Simulation summary

formula & symmetry & case & functional & remark & result \\
\hline
O-adsorbed Ta(110) (θ = 9.8 O/nm², initially adsorbate-free surface) & - & removal of one surface atom as Ta(g), 0.92 nm² cell & rev-vdW-DF2//r2SCAN+rVV10 & not checked against measurements; an upper bound & ΔE_removal at the most favorable site found, with any ligands drawn from the surface 8.10 eV \\
Mg3CdTe4 & P-43m & Si on Te's site, an ordered alloy & r2SCAN+rVV10 with HSE06 band edges & such peaks were too low in GaN & Eem (radiative h⁺ capture, initial charge -1) 0.96 eV \\
bixbyite indium sesquioxide & No. 206 & (Sn_In–O_i) defect complex, charge 0, spin 1/2, on the In site with 6 O at a mean 2.19 Å, about C1 symmetry, nucleus: O with 1 Sn at 2.04 Å, 1 In at 2.11 Å and 1 O at 2.14 Å, part of the defect and with the most spin & r2SCAN on HSE06 geometries & this charge is never the stable one; in a test radical the isotropic part was over 25% off the all-electron value & ¹⁷O isotropic hyperfine coupling constant -77.6 MHz; electron–nuclear dipolar coupling constant T for ¹⁷O (A∥ = A_iso + 2T) -91.3 MHz \\
beta-Ga2O3 & C2/m & Cl on O's site next to Li on Ga's site, charge +1, spin 1, on the Ga site with 4 O at a mean 1.84 Å and the O site with 3 Ga at a mean 1.91 Å, about Cs symmetry, nucleus: Ga with 6 O at 1.93 to 2.07 Å, 1.99 Å from the atom with the most spin, mean of 2 alike & PBEsol on HSE06 geometries & the isotropic part lacks core polarization & Fermi contact term for ⁶⁹Ga -28.8 MHz; ⁶⁹Ga anisotropic hyperfine parameter b (A∥ = a + 2b) -0.25 MHz \\
bare α-quartz SiO2(0001) with a siloxane-bridged termination & - & band of the symmetric Si-C stretch of CH3 bonded to Si (mixed with the motion of the slab's own bonds; one mode per cell) at the reacting site after the step SiMe3(NMe2) → SiMe3* + NMe2*, 1.4 nm² cell & r2SCAN+rVV10 & the product may have lower forms; less sure, as it couples to atoms that were held & fraction of the band's vibrational character from the assigned motion 68 % \\
4H-carborundum & - & (Al_Si–O_C) defect complex, in its lowest form at each charge & r2SCAN & not checked against measurements & defect relaxation volume for q = 0 4.3 Å^3; strain derivative of the formation energy in charge state 0 under tensile biaxial strain in the (001) plane -145 meV/%; strain derivative of the defect formation energy for uniaxial stress along [100] (tensile strain positive), charge state 0, minimum over defect orientations -111 meV/%; rate of change of the formation energy with uniaxial-stress tensile strain along [100], q = 0, highest value over orientations 0 meV/% \\
otherwise adsorbate-free β2(2×4) InAs(001) & - & reaction AsH2C(CH3)3(g) + CH3* → AsHC(CH3)3* + CH4(g) (exchange with a surface group; the molecule's H atom bonds to the surface group's C atom, and the rest of the molecule stays on the surface) at a surface In atom at the trench's edge, a neighbouring As bears H, 2.96 nm² cell & r2SCAN+rVV10 & - & ΔZPE‡ (transition state minus adsorbed state) -0.08 eV; ΔZPE of the transition state relative to the separated reactants -0.07 eV; ZPE shift of the initial-state adsorption energy (before reaction) 0.01 eV; change in the reaction energy on including ZPE, for separated reactants going to separated products 0.03 eV \\
H substituting for one Si atom at a depth of 2.6 Å in Si-terminated RhSi(011) (MnP structure) & - & axes b < a < c & RPBE on rescaled rev-vdW-DF2 geometries & the same calculation in rev-vdW-DF2 missed its lab check on pure metals & substitution energy of H for Si, H from gaseous ½ H2, Si returned to solid Si 2.54 eV; segregation energy ΔE_seg referenced to a like site 4.2 Å beneath the surface (negative values favour this site) -0.02 eV \\
RuAl (ruthenium monoaluminide) & No. 221 & vacancy-mediated migration of Cd, on Al's site, paired with a vacancy of Al, rich limits set by the pure elements or spontaneous vacancies, ignoring other compounds & RPBE on r2SCAN geometries & the same calculation in r2SCAN missed its lab check; a structure wasn't relaxed in its final electronic state; an upper bound; the vacancy wasn't relaxed in its final electronic state; diffusion in real samples may be far faster & Ru-rich activation energy for diffusion via equilibrium vacancies 4.97 eV; Al-rich activation energy for diffusion via equilibrium vacancies 6.24 eV \\
bulk Fe & Im-3m & etch reaction Fe(s) + 2 CH3COOH(g) → Fe(CH3COO)2(g) + H2(g) & rev-vdW-DF2//r2SCAN+rVV10 & only r2SCAN+rVV10 has a lab check's verdict; its electronic state is in doubt & overall reaction energy per removed atom 1.51 eV \\
gaseous Mo(CO)5(PH3) & - & name: pentacarbonyl(phosphine)molybdenum & ωB97M-V//ωB97X-D3(BJ) & not checked against measurements & adiabatic electron affinity (AEA) with the anion as a loose complex of fragments 0.51 eV; anion VDE (anion is a weakly bound complex of fragments) 1.92 eV \\
AlH2(N(CH3)2) adsorbed on Al-terminated D023-ZrAl3(110) & - & - & rev-vdW-DF2 & this method missed its lab check & adsorbate binding energy (negative = attractive) -2.51 eV; formation energy (reference phases: Al(s), CH4(g), NH3(g), H2(g)) -0.14 eV \\